Calculated properties

Task: estimate the r2SCAN result for RuB [Pmma].
Answer: crystal density 9.09 g cm⁻³, energy above the convex hull of competing phases 250 meV atom⁻¹, cohesion energy 6.33 eV per atom and Fermi-level density of states 0.34 per eV per atom